| compound | space group | theory | real relative permittivity (n² − k²) at 633 nm | ε″(633 nm) |
|---|---|---|---|---|
| ScNi2In2 | P-3m1 | r2SCAN | 5.0 | 18 |
| ordered BaMg₁.₅Cd₀.₅ | P6₃/mmc | r2SCAN | -11 | 13 |
| Co5 Y1 Zr4 | P4/mmm | r2SCAN | 10 | 17 |
| Ni4 Pd3 V1 | I4/mmm | r2SCAN | -18 | 30 |
| Ba1 Cu2 In1 | R-3m | r2SCAN | -8.7 | 10 |
| MnNi2Pd | P4/mmm | r2SCAN | 5.4 | 26 |
| Mg2RhGa6 | P-3m1 | r2SCAN | -7.8 | 26 |
| As2 Sn1 | Pa-3 | r2SCAN+rVV10 | 11 | 25 |
| Hf1 Ni2 P2 | P-3m1 | r2SCAN | 3.3 | 13 |
| Ni2B | P-1 | r2SCAN | -2.5 | 19 |
| Rh2TaIn | P4/mmm | r2SCAN | -1.1 | 21 |
| Ti2Pd9Al | P4/mmm | r2SCAN | -2.3 | 46 |
| Ba2 Cu1 Ga7 | P-4m2 | r2SCAN | -1.2 | 28 |
| Ba2 Cu1 Ge4 Pt3 | P-4m2 | r2SCAN | -8.3 | 15 |
| Au1 Rh1 Zn1 | P6₃/mmc | r2SCAN | -9.2 | 20 |
| Pd2 Pt1 Rh1 | P4/mmm | r2SCAN | -22 | 24 |
| B2 Co3 Zr1 | R-3m | r2SCAN | -2.3 | 27 |
| As1 Bi1 Y2 | R-3m | r2SCAN+rVV10 | 7.4 | 10 |
| F4 Hg1 Yb1 | P4/mmm | r2SCAN | 2.0 | 0.60 |
| eta-Ta₂N₃ | - | r2SCAN | 11 | 7.0 |
| Cu1 Nb1 Zn11 | C2/m | r2SCAN | 8.8 | 21 |
| Ag1 Mg5 Zn4 | P4/mmm | r2SCAN | -31 | 11 |
| In3 Pd2 Sr1 | Cmcm | r2SCAN | -5.0 | 19 |
| Mo8 W1 | I4/mmm | r2SCAN | 3.5 | 31 |
| In4 Y3 | R-3 | r2SCAN | -3.6 | 21 |
| Rh1 Te4 Ti1 | C2/m | r2SCAN+rVV10 | 7.1 | 16 |
| La6Ir2SeS3 | C2/m | r2SCAN+rVV10 | 5.5 | 3.0 |
| Mo1 Nb5 Sb2 | P-4m2 | r2SCAN | 5.7 | 33 |
| Ag1 Cu3 | P-1 | r2SCAN | -10 | 6.3 |
| Cu1 Ru1 Zn3 | Cmcm | r2SCAN | -2.0 | 17 |
| Ni2 Sc3 Zn9 | Immm | r2SCAN | -7.5 | 15 |
| Au8 Mg2 Zn1 | Immm | r2SCAN | -19 | 9.3 |